Simulation summary

We ran DFT (PBEsol) on Ir$_{4}$V$_{2}$Ti$_{2}$ScY (C222, orthorhombic) (remark: doubtful: it relaxed to a cell whose proportions differ from the given one's by over 8%) and found that its bulk modulus is 175 GPa. When a $\mathrm{Ga_{Zn}}$ center in Zn$_{2}$Au$_{3}$Sr (P6/mmm, hexagonal) (1 out of 12) is calculated with r2SCAN+SOC (remark: doubtful: it includes the strain energy of another functional's geometry), the substitution energy is 0.0 eV. We ran HSE12s on the (010) surface of Hg$_{2}$SnCdSe$_{4}$ (Pmn2$_{1}$, orthorhombic) (15.0-Å-thick slab) and found that its calculated smallest direct gap is 1.542 eV. We ran vdW-DF on Zn$_{2}$Ni$_{6}$Pt (C2/m, monoclinic) (remark: doubtful: it includes the strain energy of another functional's geometry) and found that its formation energy is -0.1 eV/atom. When the (100) surface of SnNiRhLaAs (P4/nmm, tetragonal) (6.4-Å-thick slab) is calculated with HSEsol (remark: doubtful: the cell's symmetry or starting geometry may have kept it from a lower structure), the work function is 4.0 eV. We ran SG4 on the (010) surface of MgY3Ir2RhZn2 (Amm2) (18.5 Å film) and found that its work function is 2.8 eV. When Ta3Si5C8 (P3m1) is calculated with DFT (PBEsol), the bulk modulus is 212 GPa. When the (11$\bar{2}$0) surface of Ti$_{2}$NbSiC$_{4}$ (P3m1, trigonal) (8.1-Å-thick slab) is calculated with optB88-vdW, the density of states within about 0.2 eV of the Fermi level is 0.357 states/eV per atom.